Computed values

Compound & Space group & Case & Method & Remark & Gallium-69 contact hyperfine constant [MHz] & Axial hyperfine coupling constant b of ⁶⁹Ga (with A∥ = a + 2b) [MHz] \\
\hline
GaN & - & manganese-lithium pair (Mn$_\text{Ga}$–Li$_\text{Ga}$), charge 0, spin 1, about Cs symmetry, nucleus: Ga with 4 N at 1.92 to 2.03 Å, 3.19 Å from the atom with the most spin, mean of 2 alike & PBEsol on HSE06 geometries & the isotropic part lacks core polarization & 29.5 & 2.55 \\
beta-Ga$_2$O$_3$ & C2/m, no. 12 & zirconium-lithium pair (Zr$_\text{Ga}$–Li$_\text{Ga}$), charge +1, spin 1, on the Ga site with 4 O at a mean 1.84 Å and the Ga site with 6 O at a mean 2.00 Å, about C1 symmetry, nucleus: Ga with 6 O at 1.92 to 2.09 Å, 2.02 Å from the atom with the most spin & DD-PBE0 on HSE06 geometries & the isotropic part lacks core polarization & -31.7 & -0.31 \\